First-principles data

hybrid DFT (HSE06) predicts that a substitutional Ti impurity in diamond cubic Si (charge -1, spin 1/2, about D2d symmetry, nucleus: Si with 4 Si at 2.33 to 2.36 Å, 3.89 Å from the atom with the most spin, mean of 8 alike) (remark: sensitive to the k-mesh; the isotropic part lacks core polarization) has a ²⁹Si A-tensor principal component of least magnitude of -21.9 MHz, a median-magnitude eigenvalue of A(²⁹Si) of -22.0 MHz and a ²⁹Si A-tensor eigenvalue of greatest magnitude of -23.9 MHz.
hybrid DFT (HSE06) predicts that interstitial N in 3C-SiC (3C polytype, charge 0, spin 1/2, about C2v symmetry, nucleus: Si with 4 C at 1.88 to 1.89 Å, 3.1 Å from the atom with the most spin, mean of 2 alike) (remark: the isotropic part lacks core polarization) has a ²⁹Si A-tensor principal component of least magnitude of -4.70 MHz, a median-magnitude eigenvalue of A(²⁹Si) of -4.89 MHz and a ²⁹Si A-tensor eigenvalue of greatest magnitude of -6.50 MHz.
hybrid DFT (HSE06) predicts that C on the Si site in beta-Si3N4 (P6_3/m) (charge +1, spin 1/2, about Cs symmetry, nucleus: Si with 4 N at 1.72 to 1.73 Å, 1.72 Å from the atom with the most spin) (remark: the isotropic part lacks core polarization) has a ²⁹Si A-tensor principal component of least magnitude of 29.2 MHz, a median-magnitude eigenvalue of A(²⁹Si) of 30.3 MHz and a ²⁹Si A-tensor eigenvalue of greatest magnitude of 31.8 MHz.
hybrid DFT (HSE06) predicts that the N–vacancy complex (N_{O}–V_{O}) in Si2N2O (Cmc2_1) (charge +2, spin 1/2, about Cs symmetry, nucleus: Si with 1 O at 1.61 Å and 3 N at 1.70 to 1.75 Å, 4.18 Å from the atom with the most spin, mean of 2 alike) (remark: the isotropic part lacks core polarization) has a ²⁹Si A-tensor principal component of least magnitude of -2.87 MHz, a median-magnitude eigenvalue of A(²⁹Si) of -3.07 MHz and a ²⁹Si A-tensor eigenvalue of greatest magnitude of -4.84 MHz.